Computed values

At the optB88-vdW level, TiWS₂Te₂ (space group P6̄m2, no. 187) ([112̄0] axis strained uniaxially by +1%) shows a max. atomic spin moment m_s of 0.174 μ_B.
At the r²SCAN level, CeZrPd₂Sb₂ (space group C2/m, no. 12) ([112̄0] axis strained uniaxially by +1.5%) shows a max. atomic spin moment m_s of 0.981 μ_B.
According to Hartree-Fock, Rb2MnSnS4 (space group I-42m) has a max. atomic spin moment m_s of 4.816 μ_B.
At the GGA-PBEsol level, RbCrF6 (space group R-3) (-3.6% biaxial strain in the (0001) plane) shows a max. atomic spin moment m_s of 0.886 μ_B, an E_strain of 4.098 meV/atom and a mean biaxial stress (tension positive) of -1.375 GPa.